1. Cl2FLa in R3m, uniaxially strained by +1% along [1-100]: HSE06+D3 calculated E_g 5.96 eV
2. NbMoAgAl5 in Pmm2: PET-OMAD-S (machine-learned potential) (remark: without LO-TO splitting) highest Γ-point phonon frequency 365 cm⁻¹
3. CsMg3ZnSbAs2 in Pmm2: r²SCAN volume per atom 27.7 Å³/atom
4. Bi10La6NbTi in P-31m, ε_biax = -0.5% in the (0001) plane: GGA-PBEsol calculated E_g 0.00 eV
5. Ba2PrRuO6 in P4/mmm, +3% uniaxial strain along [100]: PBEsol+DMFT maximum dynamically screened moment of a d shell in the paramagnetic state 2.216 Bohr magnetons, instantaneous d-shell moment (maximum over sites) 2.561 Bohr magnetons
6. ordered InP0.5As0.5 in P-3m1: PET-OMat-S (machine-learned potential) formation energy from the elements 0.04 eV atom⁻¹
7. AgAl2Cu3Ir2 in R3m, ε_biax = +2% in the (0001) plane: mBEEF electronic DOS in a window of about ±0.2 eV centered on the Fermi energy 0.414 states/eV per atom
8. BPdPt in P2/m, ε_biax = +0.75% in the (001) plane: r²SCAN+SOC calculated E_g 0.00 eV
9. AsCl6Cs in R-3m: PET-MAD-S 1.6 (machine-learned potential) isotropic shear modulus μ (Hill approximation) 5.76 GPa, aggregate Young's modulus Y (VRH) 14.68 GPa, C11 28.75 GPa, C12 5.74 GPa, C13 -0.04 GPa, C33 29.37 GPa
10. C2IKN2 in C2/m, uniaxially strained by +1% along [010]: PBEsol+D3 calculated E_g 4.39 eV
11. BaCr2O5 in Pmmn, +4.5% uniaxial strain along [001]: HISS (remark: doubtful: the result may have an error that comes from the set-up or the analysis) largest local magnetic moment (spin contribution) 1.663 Bohr magnetons
12. AuMnO2 in R-3m: SCAN net magnetic moment μ 1.00 μ_B/atom